Simulation summary

According to PBEsol, Hf₂TiGeO₈ (C222) has an enthalpy of formation of -2.92 eV per atom.